Calculated properties

Crystal; Space group; System; Method; Remark; Result
Rb2AgTlI4; P2/m; using the Rb2KTlI4 cell parameters; r²SCAN; -; wavenumber of the lowest-lying optical phonon at the Brillouin zone centre (negative if imaginary) -37.05 cm-1
Ta4Mo3; R-3m; -; PBEsol; -; "wavenumber of the lowest-lying optical phonon at the Brillouin zone centre (negative if imaginary) 121.8 cm-1; basal-plane resistivity due to electron-phonon scattering at 300 K 8.053 uOhm cm; e-ph resistivity at 300 K (I ∥ c) 8.536 uOhm cm; EPC constant λ 0.320; electron mean free path (EMFP) at 300 K 11.69 nm"
Mg2CdO3; P4_2/mmc; -; PBEsol; -; "wavenumber of the lowest-lying optical phonon at the Brillouin zone centre (negative if imaginary) 35.41 cm-1; Tr(κL)/3 at 300 K 8.434 W/m-K; basal-plane (⊥ c) lattice thermal conductivity at T = 300 K 8.163 W/m-K; lattice contribution to the c-axis thermal conductivity at 300 K 8.977 W/m-K; directionally averaged lattice thermal conductivity at 300 K without isotope scattering 8.701 W/m-K"
Na2TaBiO6; R3; under 2 GPa pressure; r²SCAN; doubtful: the cell may not be fully relaxed; wavenumber of the lowest-lying optical phonon at the Brillouin zone centre (negative if imaginary) 60.18 cm-1
Ru3Ga; Fm-3m; -; SevenNet-l3i5 (machine-learned potential); -; wavenumber of the lowest-lying optical phonon at the Brillouin zone centre (negative if imaginary) -97.02 cm-1
TiRhAl5; P4/mmm; -; HISS; -; wavenumber of the lowest-lying optical phonon at the Brillouin zone centre (negative if imaginary) 167.2 cm-1
Cu3Au-type Pt3Mg; -; -; PBEsol; -; "wavenumber of the lowest-lying optical phonon at the Brillouin zone centre (negative if imaginary) 121.7 cm-1; EPC constant λ 0.453; electron mean free path (EMFP) at 300 K 7.190 nm"
CaNi4O8; R-3m; -; SevenNet-l3i5 (machine-learned potential); -; wavenumber of the lowest-lying optical phonon at the Brillouin zone centre (negative if imaginary) 117.8 cm-1